## ZnO (F-43m), (110) surface, 8.0 Å film
TPSS results
E_vac − E_CBM: 4.49 eV
experiment: ZnO (wurtzite, P63mc): electron affinity = 4.35 eV

## HgS (P3221), substitutional Sb impurity at the S site, site fraction 1/12
PBE+D3 results
remark: doubtful: it includes the strain energy of another functional's geometry
substitution energy: 1.38 eV

## 2H-SiC (10-10), 8.0 Å thick hydrogen-passivated film
RPBE results
remark: doubtful: it includes the strain energy of another functional's geometry
surface formation energy with respect to the bulk and H2 molecules: -0.028 J m-2

## YTaW4 (F-43m), substitutional Zr impurity at the Ta site, site fraction 1/4
PBEsol results
electronic density of states near the Fermi level (within about 0.4 eV): 0.542 states/eV per atom